Computed values

Within HSE06 hybrid DFT, rhombohedral K₂BaSnI₆ (R3) (P = 4 GPa) is found to have a change in volume of -21.23 %.